Calculated properties

B2GP-PLYP-D3(BJ)//ωB97X-D3(BJ) run on loss of CO from Mo(CO)₄(PH₃) to give Mo(CO)₃(PH₃) in the gas phase (remark: not checked against measurements) finished: bond cleavage energy at 0 K = 1.72 eV
B2GP-PLYP-D3(BJ)//ωB97X-D3(BJ) run on gas-phase dissociation dmbd → CH3C(CH2)C(CH)CH3 + H, parent molecule: 2,3-dimethyl-1,3-butadiene (remark: not checked against measurements) finished: bond cleavage energy at 0 K = 4.72 eV
B2GP-PLYP-D3(BJ)//ωB97X-D3(BJ) run on gas-phase dissociation WOCl4(NCMe) → WCl4(NCMe) + O, NCMe: acetonitrile (remark: not checked against measurements) finished: bond cleavage energy at 0 K = 6.10 eV
ωB97M-V//ωB97X-D3(BJ) run on the gas-phase dissociation HfF4(AsH3) → HfF4 + AsH3 (remark: not checked against measurements) finished: bond cleavage energy at 0 K = 0.31 eV
B2GP-PLYP-D3(BJ)//ωB97X-D3(BJ) run on AsO₂F → AsO₂ + F (gas phase) (remark: not checked against measurements) finished: bond cleavage energy at 0 K = 3.79 eV
ωB97M-V//ωB97X-D3(BJ) run on RuBr₂ → RuBr + Br (gas phase) (remark: not checked against measurements; includes a large, rough spin-orbit shift) finished: bond cleavage energy at 0 K = 3.09 eV
r2SCAN-D4//ωB97X-D3(BJ) run on gas-phase dissociation Ti(NMe2)2 → Ti(NMe2) + NMe2 (remark: not checked against measurements; a ground state's spin is unsure) finished: bond cleavage energy at 0 K = 3.48 eV
ωB97M-V//ωB97X-D3(BJ) run on the gas-phase dissociation SnH3(NHtBu) → SnH2(NHtBu) + H (remark: not checked against measurements) finished: bond cleavage energy at 0 K = 3.05 eV